First-principles data

Compound  Symmetry  System  Method  Remark  Surface formation energy [J/m2]
MgGe2Te2(01-11)  P-3m1  -  r2SCAN+rVV10  -  0.5
cubic perovskite SrTaO3  Pm-3m  (110) surface  r2SCAN+rVV10  -  1.5
Ta4MnSi3  I4/mcm  (102) surface  r2SCAN  -  2.6
YPd5Hg2(116)  I4/mmm  -  LDA  -  1.4
TiPd3Zn2(001)  P2/m  -  r2SCAN  -  1.1
Sr2La2Mg2TaSbO12(110)  P2_1  -  r2SCAN  may be polar  1.6
alpha-As2Te3  C2/m  (201) surface  r2SCAN+rVV10  -  0.2
Sr5Cu12GeSi6Se24(010)  C2  -  r2SCAN  -  0.2